Computed values

## Sc2S (space group #186)
MACE-MPA-0 (machine-learned potential) results
lowest Γ-point phonon frequency excluding acoustic modes (imaginary reported as negative): 61.98 cm-1

## LaTi2SnC (space group #123)
PET-OMat-S (machine-learned potential) results
lowest Γ-point phonon frequency excluding acoustic modes (imaginary reported as negative): -71.94 cm-1

## Hg2Cd2Se3Te (space group #6)
Stillinger-Weber (force field) results
lowest Γ-point phonon frequency excluding acoustic modes (imaginary reported as negative): 51.21 cm-1

## AlInPBi (space group #25)
DFT-PBEsol results
lowest Γ-point phonon frequency excluding acoustic modes (imaginary reported as negative): 39.79 cm-1